Calculated properties

formula & space group & system & functional & remark & ΔE vs. Pmm2 order [meV per atom] \\
\hline
niobium tungsten sulfide NbW$_3$S$_8$ & Cmcm & - & r²SCAN+SOC & doubtful: it includes the strain energy of another functional's geometry & -6.280 \\
Pb2ZrSnO6 & Amm2 & - & HSEsol & doubtful: it includes the strain energy of another functional's geometry & -6.983 \\
barium hafnium titanium oxide Ba$_2$HfTiO$_6$ & Fm$\bar{3}$m & - & PBEsol & doubtful: the cells may differ in a second way, such as a distortion that only some of them made, so their differences needn't come from the stated change & -0.856 \\
scandium aluminum indium nitride Sc$_2$AlInN$_4$ & Pmmm & - & PBE & doubtful: it includes the strain energy of another functional's geometry & -13.41 \\
W$_2$S$_3$Se & Pmn2$_1$ & - & GFN1-xTB (tight binding) & doubtful: it relaxed to a cell whose proportions differ from the given one's by over 8% & -0.272 \\
cubic double perovskite Ba$_2$ScTaO$_6$ & - & P4/mmm chemical order, 100% hetero-pairs & MACE-MPA-0+D3(BJ) (machine-learned potential) & - & -64.70 \\
GaAlPSb & I-4m2 & - & r²SCAN+SOC & doubtful: it includes the strain energy of another functional's geometry & -0.250 \\
barium strontium zirconium oxide BaSrZr$_2$O$_6$ & Fmm2 & - & rigid-ion Morse (force field) & doubtful: the cells may differ in a second way, such as a distortion that only some of them made, so their differences needn't come from the stated change & 0.760 \\